Simulation summary

DFT (PBEsol) gives Ni6CoSb (P-6m2) a theoretical Eg of 0.00 eV.